DFT results

Crystal  Symmetry  Case  Method  Result
KLiSiAs2  I-4m2  -  r2SCAN  calculated Kane energy of the transition across the least direct gap 1.87 eV; calculated height of the onset of absorption above the band gap 0.18 eV
antifluorite K2O  Fm-3m  gap: G0W0, wavelength: 589, thickness: 500  r2SCAN  calculated Kane energy of the transition across the least direct gap 3.36 eV
Sb2O3  Fd-3m  -  r2SCAN  calculated Kane energy of the transition across the least direct gap 0.73 eV
SbPO4  P21/m, #11  -  r2SCAN  calculated Kane energy of the transition across the least direct gap 2.55 eV
Ge2ICl3  P21/m  -  r2SCAN+rVV10  calculated Kane energy of the transition across the least direct gap 0.00 eV
Ba2MgMoN4  I-4, #82  -  r2SCAN  calculated Kane energy of the transition across the least direct gap 0.72 eV
K2TiO3  Cmcm, #63  -  r2SCAN  calculated Kane energy of the transition across the least direct gap 0.42 eV
GeTe  Imm2, #44  -  r2SCAN  calculated Kane energy of the transition across the least direct gap 4.04 eV; calculated height of the onset of absorption above the band gap 0.25 eV
In2SiS3  P-1, #2  -  r2SCAN+rVV10  calculated Kane energy of the transition across the least direct gap 0.48 eV
LiAlF4  Cccm, #66  gap: HSE06, wavelength: 589, thickness: 500  r2SCAN  calculated Kane energy of the transition across the least direct gap 0.00 eV
KCuThTeS2  Cmcm, #63  gap: HSE06, wavelength: 589, thickness: 500  r2SCAN  calculated Kane energy of the transition across the least direct gap 0.00 eV
In3SnPSe3  P3m1, #156  -  r2SCAN  calculated Kane energy of the transition across the least direct gap 2.84 eV
Ra5Ba3Te8I8  Cm, #8  gap: HSE06, wavelength: 589, thickness: 500  r2SCAN  calculated Kane energy of the transition across the least direct gap 0.58 eV
Rb2CdTiSe4  Fddd, #70  -  r2SCAN  calculated Kane energy of the transition across the least direct gap 0.00 eV
BiAuO2  P21/m, #11  gap: HSE06, wavelength: 589, thickness: 500  r2SCAN  calculated Kane energy of the transition across the least direct gap 0.73 eV
NbNBr2  Imm2, #44  -  r2SCAN+D4  calculated Kane energy of the transition across the least direct gap 0.12 eV
Li3LaSb2  P-3m1  -  r2SCAN+rVV10  calculated Kane energy of the transition across the least direct gap 1.80 eV
Ba2HgBr6  Fm-3m  -  r2SCAN  calculated Kane energy of the transition across the least direct gap 0.00 eV
claudetite II (As2O3)  -  -  r2SCAN  calculated Kane energy of the transition across the least direct gap 0.33 eV
gamma-InSe  R3m  -  r2SCAN  calculated Kane energy of the transition across the least direct gap 3.09 eV; calculated height of the onset of absorption above the band gap 0.64 eV
LuGaSeS  R3m, #160  -  r2SCAN  calculated Kane energy of the transition across the least direct gap 1.47 eV
Sr2BiH  P4/nmm  -  r2SCAN  calculated Kane energy of the transition across the least direct gap 4.61 eV; calculated height of the onset of absorption above the band gap 0.44 eV
Rb4Au3Br  Im-3m  -  r2SCAN+rVV10  calculated Kane energy of the transition across the least direct gap 6.76 eV; calculated height of the onset of absorption above the band gap 0.03 eV
Ca4AsCl5  P-3m1, #164  -  r2SCAN  calculated Kane energy of the transition across the least direct gap 1.65 eV